Compound	Symmetry	System	Method	Result
BiHgNaCs	No. 160	-	r²SCAN+D4	density of electronic states g(E) within roughly 0.2 eV on either side of the Fermi level 0.961 states/eV per atom; average Fermi velocity 2.156 10⁵ m/s
Ga2S2Te	No. 166	ε_biax = -1% in the (0001) plane	DFT-LDA	density of electronic states g(E) within roughly 0.2 eV on either side of the Fermi level 0.238 states/eV per atom; total energy per atom referenced to zero strain 2.119 meV per atom; direction-averaged in-plane stress σip (positive for tension) -1.611 GPa
D019 Co3Mo	-	uniaxially strained by -2% along [1-100]	DFT (PBEsol)	density of electronic states g(E) within roughly 0.2 eV on either side of the Fermi level 0.850 states/eV per atom; spin polarisation of the electronic states near the Fermi level 1.32 %; largest single-site spin moment (m_max) 0.313 μB; total energy per atom referenced to zero strain 5.895 meV per atom; uniaxial normal stress (compression negative) -8.480 GPa
TaNbIr	Fmmm	-	DFT (PBEsol)	density of electronic states g(E) within roughly 0.2 eV on either side of the Fermi level 0.828 states/eV per atom; polycrystalline shear modulus in the Voigt-Reuss-Hill approximation 81.55 GPa; VRH Young's modulus 220.4 GPa; isotropic Poisson ratio (VRH) 0.351; speed of sound (longitudinal, polycrystalline) 4.854 km/s; isotropic aggregate VS 2.325 km/s
Hf3Zr3PtSb2	P-62m	-1% biaxial strain in the (11-20) plane	rMS-RPBEl	density of electronic states g(E) within roughly 0.2 eV on either side of the Fermi level 0.578 states/eV per atom
Ru2PtCoSi5	No. 156	cell parameters taken from CoPtNi2Si5	OFR2	density of electronic states g(E) within roughly 0.2 eV on either side of the Fermi level 0.549 states/eV per atom
Ni3PtGe2	No. 187	-	LAK	density of electronic states g(E) within roughly 0.2 eV on either side of the Fermi level 0.573 states/eV per atom
Pd4Pt2La2B	No. 139	ε_biax = +2% in the (001) plane	DFT (PBEsol)	density of electronic states g(E) within roughly 0.2 eV on either side of the Fermi level 0.502 states/eV per atom; total energy per atom referenced to zero strain 7.084 meV per atom; direction-averaged in-plane stress σip (positive for tension) 2.896 GPa